## PdFr2Br6 in Fm-3m, (111) facet, film 6.2 angstroms in thickness
r²SCAN+D3(BJ)+SOC results
remark: doubtful: it includes the strain energy of another functional's geometry
γ_surf: 0.14 J/m²